Computed values

Cu5Ge (space group Cmmm), neutral Cu-on-Ge antisite, 36-atom cell by r2SCAN => density of states within about 0.4 eV of the Fermi level 0.308 states/eV per atom
Co6BSn2 (space group #225) by PBEsol+DMFT => largest lasting moment of a d shell in the paramagnet 0.339 μB, largest instantaneous moment of a d shell 1.444 μB, mass enhancement of the quasiparticles 1.693
ZnCr2Te4 (space group #227), point defect V_Cr^{0}, 28-atom simulation cell by r2SCAN => density of states within about 0.4 eV of the Fermi level 0.314 states/eV per atom, spin polarisation near the Fermi level 31.50 %, net spin moment of the cell 18.85 μB, largest spin moment on one atom 3.293 μB
Ga3AlP3As (space group #25), point defect V_Ga^{0} (site 2 of 3), 32-atom supercell, referenced to the pure elements by PBEsol (remark: doubtful) => formation energy 4.33 eV
HfCrFeAl (space group F-43m), (110) surface, 4.3 Å film by PBEsol+SOC => largest spin moment on one atom 2.523 μB, largest orbital moment on one atom, in size 0.035 μB
CoNi3Cu2 (space group Pmn21) by r2SCAN => density of states within about 0.4 eV of the Fermi level 0.893 states/eV per atom, spin polarisation near the Fermi level -63.46 %, shear modulus (Hill average) 73.91 GPa, Young's modulus (Hill average) 196.8 GPa, largest spin moment on one atom 2.051 μB, Poisson's ratio (Hill average) 0.331
Zr4BN2 (space group P21/m), neutral N interstitial, 28-atom cell by MGGAC => density of states within about 0.4 eV of the Fermi level 0.344 states/eV per atom
GeSi2C2Sn (space group P63mc), neutral Ge vacancy, 36-atom cell by PBEsol => density of states within about 0.4 eV of the Fermi level 0.140 states/eV per atom
La2Pd3CuAl4 (space group P-4m2), neutral Cu-on-Pd antisite (5-fold site), 30-atom cell, from the pure elements by r2SCAN+D3(BJ)-ATM+SOC (remark: doubtful: it includes the strain energy of another functional's geometry) => formation energy 1.24 eV
Hf4C2SbAs (space group #187), point defect Ti_Hf (site 1 of 2), 1 out of 16 by PBEsol => density of states within about 0.4 eV of the Fermi level 0.417 states/eV per atom
Ti3GaN (space group #127), (100) surface, film 8.5 angstroms in thickness by LDA (remark: doubtful: it includes the strain energy of another functional's geometry) => surface energy 2.51 J/m²
Pt5Ni4Cu (space group #123), (110) surface, film 5.7 angstroms in thickness by LDA => net magnetic moment 0.40 μB per atom